{"compound": "MnP-type palladium monogermanide(010) surface", "space_group": "No. 62", "system": "slab thickness = 5.3 Å", "method": "DFT-LDA", "DOS within ~0.4 eV of EF [states/eV per atom]": 0.442}
{"compound": "C1 Ge1 Si2", "space_group": "No. 1", "system": "As_Ge (site 3 of 3), 1 in every 6 substituted", "method": "SCAN", "DOS within ~0.4 eV of EF [states/eV per atom]": 0.200}
{"compound": "Al1 As1 Ga1 N1", "space_group": "No. 156", "method": "r2SCAN meta-GGA", "remark": "doubtful", "DOS within ~0.4 eV of EF [states/eV per atom]": 0.070}
{"compound": "bcc indium metal", "system": "Cd_In, 1 in every 32 substituted", "method": "DFT (PBEsol)", "remark": "doubtful", "DOS within ~0.4 eV of EF [states/eV per atom]": 0.504}
{"compound": "NiPt3Si4", "space_group": "Pm", "method": "DFT (PBEsol)", "DOS within ~0.4 eV of EF [states/eV per atom]": 0.270, "Hill shear modulus [GPa]": 81.72, "Young's modulus E in the Hill approximation [GPa]": 215.0, "νH": 0.316}
{"compound": "Al4 La1 Y1", "space_group": "No. 216", "method": "SCAN", "DOS within ~0.4 eV of EF [states/eV per atom]": 0.520}
{"compound": "ZnSb2", "space_group": "Pa-3", "method": "PBE+rVV10L", "DOS within ~0.4 eV of EF [states/eV per atom]": 0.498}
{"compound": "Hf1 S1 Te1", "space_group": "No. 156", "method": "optB88-vdW", "DOS within ~0.4 eV of EF [states/eV per atom]": 0.182}
{"compound": "Si4 Ti1 Zr1", "space_group": "No. 38", "method": "DFT-LDA", "DOS within ~0.4 eV of EF [states/eV per atom]": 0.284}
{"compound": "Bi2 K1", "space_group": "No. 227", "method": "DFT (PBEsol)", "remark": "doubtful: the k-mesh, or the interpolation on it, may be too coarse", "DOS within ~0.4 eV of EF [states/eV per atom]": 0.280}
{"compound": "Au1 Cu1 Ni4 Sn2", "space_group": "No. 166", "system": "neutral Ni_Sn, 32 atoms per supercell", "method": "DFT (PBEsol)", "DOS within ~0.4 eV of EF [states/eV per atom]": 0.690}
{"compound": "Co2Ge (dicobalt germanide)", "space_group": "No. 62", "system": "As_Ge, 25% As-doped", "method": "DFT (PBEsol)", "DOS within ~0.4 eV of EF [states/eV per atom]": 1.003, "spin polarisation in the vicinity of the Fermi level [%]": -17.40, "total spin moment ms of the cell [μB]": 3.029, "maximum atom-resolved spin moment [μB]": 0.537}
{"compound": "Ge3 Ir1 La1", "space_group": "No. 107", "method": "DFT (PBE)", "DOS within ~0.4 eV of EF [states/eV per atom]": 0.328}
{"compound": "PdSe2", "space_group": "Pa-3", "system": "Rh substituting for Pd, 1 in 8", "method": "r2SCAN meta-GGA", "DOS within ~0.4 eV of EF [states/eV per atom]": 0.539}
{"compound": "Cr2 Mo1 O12 Sr4 W1", "space_group": "No. 139", "method": "SCAN", "remark": "not the ground state; doubtful", "DOS within ~0.4 eV of EF [states/eV per atom]": 0.158, "spin polarisation in the vicinity of the Fermi level [%]": -68.74, "maximum atom-resolved spin moment [μB]": 2.673}
{"compound": "S2 Se1 Sn1 Te1 W1", "space_group": "No. 156", "system": "neutral Te_Se, 24 atoms per supercell", "method": "rVV10", "DOS within ~0.4 eV of EF [states/eV per atom]": 0.313}
{"compound": "In1 Mg1 Ni2", "space_group": "No. 139", "method": "revTPSS", "DOS within ~0.4 eV of EF [states/eV per atom]": 0.588}
{"compound": "Cr1 N3 Sr3", "space_group": "No. 176", "system": "Cu_Cr, 1 in every 4 substituted", "method": "r2SCAN meta-GGA", "DOS within ~0.4 eV of EF [states/eV per atom]": 0.205, "spin polarisation in the vicinity of the Fermi level [%]": 10.09, "total spin moment ms of the cell [μB]": 1.022, "maximum atom-resolved spin moment [μB]": 0.073}
{"compound": "W2TiMoO8", "space_group": "Cm", "system": "N substituting for O (site 6 of 8), 12.5% N", "method": "r2SCAN meta-GGA", "DOS within ~0.4 eV of EF [states/eV per atom]": 0.163}
{"compound": "GeSi2C2Sn", "space_group": "Cm", "system": "Sb substituting for Si, 1 in 10", "method": "r2SCAN+D3(BJ)-ATM", "DOS within ~0.4 eV of EF [states/eV per atom]": 0.226}
{"compound": "C5 Mo2 Ta1 W2", "space_group": "No. 156", "system": "neutral Vac_W (site 1 of 2), 40 atoms per supercell", "method": "DFT (PBEsol)", "DOS within ~0.4 eV of EF [states/eV per atom]": 0.312}
{"compound": "Hf3 Mo1 N6 Ti2", "space_group": "No. 6", "system": "Cl_N (next to 1 Hf, 2 Mo and 3 Ti), 16.7% Cl-doped", "method": "AM05", "DOS within ~0.4 eV of EF [states/eV per atom]": 0.353}
{"compound": "Pt3 S2 Se4", "space_group": "No. 156", "system": "Sb_S (site 1 of 2), 1 in every 8 substituted", "method": "DFT (PBEsol)", "DOS within ~0.4 eV of EF [states/eV per atom]": 0.229}
{"compound": "C1 N1 Zr2", "space_group": "No. 123", "method": "DFT (PBE)", "DOS within ~0.4 eV of EF [states/eV per atom]": 0.260, "mixing energy relative to ZrN and ZrC in the Fm-3m structure [meV per atom]": -47.67}